LAK on r2SCAN geometries gives a Zn atom (bonded to 4 O at 1.95 to 2.12 Å) in amorphous Ga-Zn-O with Ga:Zn = 1:2 (defect-free quenched configuration #5) (remark: such values missed their lab check; a learned potential made the glass) a ⁶⁷Zn quadrupolar coupling constant C_Q of 24.8 MHz.
LAK on r2SCAN geometries gives a Zn atom (bonded to 5 O at 2.01 to 2.17 Å) in non-crystalline In–Ga–Zn oxide with [In]:[Ga]:[Zn] = 5:1:6 (defect-free quenched configuration #6) (remark: such values missed their lab check; a learned potential made the glass) a ⁶⁷Zn quadrupolar coupling constant C_Q of 15.2 MHz.
r2SCAN with semicore states predicts that a Zn atom (bonded to 4 O at 1.94 to 1.99 Å) in amorphous Ga-Zn oxide (Ga:Zn = 1:1) (defect-free, quenched sample 7) (remark: such values missed their lab check; a learned potential made the glass; the sign means little, as η is near 1) has a ⁶⁷Zn quadrupolar coupling constant C_Q of -6.6 MHz.
DFT-r2SCAN gives a Zn atom (bonded to 4 O; 2.27 Å from the defect) at interstitial H (charge -1; as a hydroxyl; nearest metals Zn at 2.3 Å, Zn at 2.4 Å, In at 2.8 Å, Zn at 3.0 Å and In at 3.0 Å) in amorphous In-Zn oxide (In:Zn = 1:2) (remark: such values missed their lab check; a learned potential made the glass; it may ionize in a larger cell; metals trap two of the electrons, and in HSE06 such forms are almost never as stable as charge +1) a ⁶⁷Zn quadrupolar coupling constant C_Q of 12.5 MHz and an asymmetry ηQ of the quadrupole coupling tensor of 0.02.
LAK on r2SCAN geometries gives a Zn atom (bonded to 4 O; 2.32 Å from the defect) at interstitial H (charge +1; as a hydroxyl; nearest metals Ga at 2.2 Å, Zn at 2.3 Å, Zn at 2.3 Å, Zn at 2.7 Å and Zn at 2.8 Å) in non-crystalline In–Ga–Zn oxide with [In]:[Ga]:[Zn] = 1:3:6 (remark: such values missed their lab check; a learned potential made the glass; includes a lasting rearrangement of the glass) a ⁶⁷Zn quadrupolar coupling constant C_Q of -14.1 MHz.
LAK on r2SCAN geometries gives a Zn atom (bonded to 4 O; 3.13 Å from the defect) at interstitial H (charge +1; as a hydroxyl; nearest metals Ga at 2.5 Å, In at 2.6 Å, In at 2.7 Å, Ga at 2.9 Å and Zn at 3.0 Å) in amorphous In-Ga-Zn oxide (In:Ga:Zn = 1:1:2) (remark: such values missed their lab check; a learned potential made the glass) a ⁶⁷Zn quadrupolar coupling constant C_Q of -24.7 MHz.
HSE06 on r2SCAN geometries gives a Zn atom (bonded to 4 O; 1.99 Å from the defect) at an O vacancy (charge +2; the missing O was bonded to 4 Zn; nearest metals Zn at 1.8 Å, Zn at 1.9 Å, Zn at 2.0 Å, Zn at 2.1 Å and Zn at 3.0 Å) in amorphous In-Zn-O with In:Zn = 1:3 (remark: such values missed their lab check; a learned potential made the glass) a ⁶⁷Zn quadrupolar coupling constant C_Q of -14.7 MHz.
DFT-r2SCAN gives a Zn atom (neighbours O at 1.93, 1.95 and 1.96 Å; H at 1.68 Å; nearest metal Ga at 3.05 Å; 1.68 Å from the defect) at an O vacancy holding one H (charge -1; as H on metal; the missing O was bonded to 2 In, 1 Ga and 1 Zn; nearest metals Zn at 1.9 Å, In at 2.3 Å, In at 2.3 Å, Ga at 2.5 Å and In at 3.4 Å) in amorphous In-Ga-Zn oxide (In:Ga:Zn = 1:2:1) (remark: such values missed their lab check; a learned potential made the glass; it may ionize in a larger cell; metals trap two of the electrons, and in HSE06 such forms are almost never as stable as charge +1) a ⁶⁷Zn quadrupolar coupling constant C_Q of 8.0 MHz and an asymmetry ηQ of the quadrupole coupling tensor of 0.82.
LAK on r2SCAN geometries predicts that a Zn atom (bonded to 4 O at 1.96 to 2.03 Å) in amorphous In-Zn oxide (In:Zn = 1:5) (defect-free, quenched sample 5) (remark: such values missed their lab check; a learned potential made the glass; the sign means little, as η is near 1) has a ⁶⁷Zn quadrupolar coupling constant C_Q of 7.4 MHz.
r2SCAN with semicore states gives a Zn atom (bonded to 4 O at 1.88 to 1.99 Å) in non-crystalline In–Ga–Zn oxide with [In]:[Ga]:[Zn] = 1:1:4 (defect-free quenched configuration #6) (remark: such values missed their lab check; a learned potential made the glass) a ⁶⁷Zn quadrupolar coupling constant C_Q of -16.9 MHz.
DFT-r2SCAN gives a Zn atom (bonded to 4 O; 3.60 Å from the defect) at interstitial H (charge -1; as H on metal; nearest metals Ga at 1.5 Å, Zn at 2.2 Å, Ga at 2.7 Å, Ga at 3.0 Å and Ga at 3.3 Å) in amorphous Ga-Zn-O with Ga:Zn = 5:1 (remark: such values missed their lab check; a learned potential made the glass; usually not the lowest form at this charge; includes a lasting rearrangement of the glass) a ⁶⁷Zn quadrupolar coupling constant C_Q of -10.9 MHz and an asymmetry ηQ of the quadrupole coupling tensor of 0.73.
LAK on r2SCAN geometries gives a Zn atom (with a share of the trapped electrons; neighbours O at 2.06, 2.09 and 2.10 Å; nearest metal Ga at 2.41 Å; 1.31 Å from the defect) at an O vacancy (charge 0; the missing O was bonded to 2 Ga and 1 Zn; nearest metals Zn at 1.3 Å, Ga at 1.6 Å, Ga at 2.8 Å, Ga at 3.2 Å and Ga at 3.5 Å) in amorphous Ga-Zn oxide (Ga:Zn = 2:1) (remark: such values missed their lab check; a learned potential made the glass; includes a lasting rearrangement of the glass) a ⁶⁷Zn quadrupolar coupling constant C_Q of -19.0 MHz and an asymmetry ηQ of the quadrupole coupling tensor of 0.36.